Simulation summary

At the PET-OMAD-S+D3(BJ) (machine-learned potential) level, a 2D form of BiPTa2O4S4 (Cm) (1-layer) shows a cleavage energy of 0.5 J/m2.
At the PBEsol level, the (100) face of NiPdRuSi6 (I4mm) (5.9 Å slab) shows a density of states within about 0.2 eV of the Fermi level of 0.401 states/eV per atom.
At the PBEsol level, the (001) surface of CoNiGeSi (P21/m) (5.9 Å film) shows a work function of 4.4 eV.
According to PBE+D3, the (100) face of Al2GaSb2As (Imm2) (10.7 Å slab) has an ionization energy of 4.8 eV.